Computed values

Within r²SCAN, ZrSiS (zirconium silicon sulfide) (space group R-3m) is found to have a heat of formation of -1.13 eV/atom.